Q: What does DFT-PBEsol give for a (010)-oriented TiVO4 surface (P21/m, monoclinic) (5.5 Å film)?
A: The maximum local spin moment is 0.769 μ_B.

Q: What does r2SCAN+D3(BJ) give for the (001) surface of Ga4SiO8 (C2/m) (22.6 Å film) (remark: doubtful: it includes the strain energy of another functional's geometry)?
A: The E_surf is 1.84 J/m².

Q: What does PET-OMAD-S (machine-learned potential) give for Sc3Ir6Al2Ga19 (P1, triclinic) (far pair) (remark: doubtful: the cells may differ in a second way, such as a distortion that only some of them made, so their differences needn't come from the stated change)?
A: The defect–defect interaction energy (negative if attractive) is -0.289 eV.

Q: What does r2SCAN+SOC give for Au_Y[0] in Ca2YAu3 (Cmmm, orthorhombic) (24-atom cell)?
A: The electronic DOS in a window of about ±0.4 eV centered on the Fermi energy is 0.544 states/eV per atom.

Q: What does PET-OMAD-S (machine-learned potential) give for Nb8W (I4/mmm, tetragonal)?
A: The K_0 is 159 GPa.

Task: estimate the BLYP result for a (11-20)-oriented BaPdSbO6 surface (P312, trigonal) (10.5 Å film).
Answer: E_vac − E_VBM 6.50 eV

Task: estimate the DFT-r2SCAN result for the (110) surface of Co4PtNi (Pmm2) (6.2 Å film).
Answer: magnetic moment 1.48 μ_B/atom

Q: What does DFT-r2SCAN give for a (11-20)-oriented Mg4PtPdGe2 surface (P-6m2, hexagonal) (8.8 Å film) (remark: doubtful)?
A: The work function Φ is 4.14 eV.